DFT results

At the r2SCAN on r2SCAN+rVV10 geometries level, a surface O atom (bonded to 2 Hf, and to B of the adsorbate; level with the adsorbate-free surface's top heavy atom) beside intact adsorbed BCl3 on bare m-HfO$_{2}$(001) surface (areal coverage of 0.95 per square nanometer) (remark: the surface is metastable, as it has a lower form; at best metastable, as a reacted form is lower; a bond of the surface opens) shows a Bader effective charge of oxygen in the ground state of -1.51 e and a Bader charge on O in the core-hole state, including the charge of the hole of -0.90 e.

At the r2SCAN on r2SCAN+rVV10 geometries level, an O atom (in C2H7O3Si; bonded to 2 O) of the adsorbed product of the step O-SiHMe2* + O3 → O-SiMe2(OOOH)* (earlier: SiH2Me2 binds at O-H and loses H as H2) on (101) face of alpha-cristobalite SiO$_{2}$ carrying 4.9 hydroxyls per square nanometre as single silanols (areal coverage of 0.61 per square nanometer) (remark: the product may have lower forms; less sure, as electrons probably drifted into a level that the hole pulls down) shows a Bader charge on O in the core-hole state, including the charge of the hole of 0.04 e and a ΔN$_{Bader}$ of the adsorbate (core-hole state minus ground state, overestimates charge transfer) of 0.09.